First-principles data

CN (Pnnm), (010) in-plane biaxial strain of -4.5%
functional: GGA-PBEsol
volume: 6 Å^3/atom